First-principles data

compound & space group & functional & result \\
\hline
Ag1 Cu1 F3 & No. 139 & DFT (r2SCAN) & shortest Cu–F distance 1.86 angstrom; shortest Ag–F distance 2.79 angstrom \\
Au1 Ba1 La1 S1 Te2 & No. 63 & r2SCAN+rVV10 & shortest Au–S distance 2.63 angstrom; shortest Au–Te distance 2.76 angstrom; shortest La–S distance 2.93 angstrom; shortest Ba–S distance 3.21 angstrom \\
Co5 Sc1 Zr4 & No. 123 & DFT (r2SCAN) & shortest Zr–Co distance 2.72 angstrom; shortest Sc–Co distance 2.80 angstrom \\
Cs1 O5 Pu1 Sr2 & No. 71 & r2SCAN+U & shortest Pu–O distance 2.12 angstrom; shortest Sr–O distance 2.44 angstrom; shortest Cs–O distance 3.24 angstrom \\
Fr1 Hg1 Pu1 Se3 & No. 63 & r2SCAN+rVV10 & shortest Hg–Se distance 2.60 angstrom; shortest Pu–Se distance 2.95 angstrom; shortest Fr–Se distance 3.66 angstrom \\
Co2 Ga1 Zr6 & No. 71 & DFT (r2SCAN) & closest Co–Co contact distance 2.52 angstrom; shortest Zr–Co distance 2.54 angstrom; shortest Zr–Ga distance 2.83 angstrom \\
F6 Sn2 Sr1 & No. 15 & DFT (r2SCAN) & shortest Sn–F distance 2.05 angstrom; shortest Sr–F distance 2.49 angstrom \\
MgIrAgIn & F-43m & DFT (r2SCAN) & shortest Ir–In distance 2.81 angstrom; shortest Mg–Ag distance 2.81 angstrom \\
Ca4 Ir1 Sn1 & No. 15 & DFT (r2SCAN) & shortest Ca–Ir distance 2.93 angstrom; shortest Ca–Sn distance 3.25 angstrom \\
CaCrO$_4$·H$_2$O & No. 61 & DFT (r2SCAN) & shortest O–H distance 0.98 angstrom; shortest Cr–O distance 1.62 angstrom; shortest Ca–O distance 2.35 angstrom \\
In3 La6 Rh1 & No. 58 & DFT (r2SCAN) & shortest La–Rh distance 2.72 angstrom; shortest La–In distance 3.12 angstrom \\
Ag3 Br2 Cl6 Re1 & No. 12 & r2SCAN+rVV10 & shortest Re–Cl distance 2.33 angstrom; shortest Ag–Br distance 2.61 angstrom; shortest Ag–Cl distance 2.75 angstrom \\
Ce1 Pt5 & No. 191 & DFT (r2SCAN) & closest Pt–Pt contact distance 2.69 angstrom; shortest Ce–Pt distance 3.11 angstrom \\
CaPuBr4 & C2/m & r2SCAN+rVV10 & shortest Ca–Br distance 2.89 angstrom; shortest Pu–Br distance 3.00 angstrom \\
LiScIrSb & F-43m & DFT (r2SCAN) & shortest Ir–Sb distance 2.78 angstrom; shortest Li–Sc distance 2.78 angstrom; shortest Sc–Ir distance 2.78 angstrom \\
Au3 Mn1 Zn5 & No. 193 & DFT (r2SCAN) & shortest Au–Zn distance 2.56 angstrom; closest Mn–Mn contact distance 2.73 angstrom; closest Zn–Zn contact distance 2.73 angstrom \\
Mn1 Pt14 W1 & No. 123 & DFT (r2SCAN) & shortest W–Pt distance 2.73 angstrom; closest Pt–Pt contact distance 2.74 angstrom; shortest Mn–Pt distance 2.75 angstrom \\
Al1 Mg1 Sc1 Zn1 & No. 216 & DFT (r2SCAN) & shortest Mg–Al distance 2.87 angstrom; shortest Mg–Zn distance 2.87 angstrom; shortest Sc–Zn distance 2.87 angstrom \\
C$_{10}$H$_6$CaN$_4$O$_4$ & No. 141 & r2SCAN+rVV10 & shortest C–H distance 1.08 angstrom; shortest C–O distance 1.25 angstrom; shortest C–N distance 1.33 angstrom; shortest Ca–O distance 2.35 angstrom \\
Mg4 Mo3 O12 & No. 62 & r2SCAN+U & shortest Mo–O distance 1.76 angstrom; shortest Mg–O distance 2.00 angstrom \\
CaAl2SiO6 & P21/c & DFT (r2SCAN) & shortest Si–O distance 1.60 angstrom; shortest Al–O distance 1.72 angstrom; shortest Ca–O distance 2.32 angstrom \\
Br6 Na1 Pu1 Rb2 & No. 14 & r2SCAN+rVV10 & shortest Pu–Br distance 2.86 angstrom; shortest Na–Br distance 2.88 angstrom; shortest Rb–Br distance 3.42 angstrom \\
Ca1 I4 & No. 2 & r2SCAN+rVV10 & closest I–I contact distance 2.84 angstrom; shortest Ca–I distance 3.14 angstrom \\
La1 P1 Rh3 & No. 107 & DFT (r2SCAN) & shortest Rh–P distance 2.24 angstrom; shortest La–Rh distance 2.98 angstrom \\
Cu4Au5In & P4/mmm & DFT (r2SCAN) & shortest Cu–Au distance 2.67 angstrom; shortest Au–In distance 2.94 angstrom \\
Ca3 Ir2 Sn4 & No. 12 & DFT (r2SCAN) & shortest Ir–Sn distance 2.55 angstrom; shortest Ca–Ir distance 3.11 angstrom; shortest Ca–Sn distance 3.27 angstrom \\
Be2 Co1 F6 & No. 15 & r2SCAN+U & shortest Be–F distance 1.52 angstrom; shortest Co–F distance 1.97 angstrom \\
C$_{12}$H$_{19}$N$_3$O$_4$ & No. 7 & r2SCAN+rVV10 & shortest H–N distance 1.02 angstrom; shortest C–H distance 1.08 angstrom; shortest O–N distance 1.24 angstrom; shortest C–O distance 1.26 angstrom; shortest C–N distance 1.35 angstrom \\
La1 N3 Np1 & No. 62 & DFT (r2SCAN) & shortest Np–N distance 2.04 angstrom; shortest La–N distance 2.49 angstrom \\
Hf1 Pd1 Sb1 & No. 62 & DFT (r2SCAN) & shortest Pd–Sb distance 2.65 angstrom; shortest Hf–Sb distance 2.93 angstrom \\
Ga5 Ir4 Ni1 & No. 123 & DFT (r2SCAN) & shortest Ni–Ga distance 2.51 angstrom; shortest Ir–Ga distance 2.60 angstrom \\
Ga1 O5 Pa1 Sr1 & No. 15 & DFT (r2SCAN) & shortest Ga–O distance 1.85 angstrom; shortest Pa–O distance 2.14 angstrom; shortest Sr–O distance 2.44 angstrom \\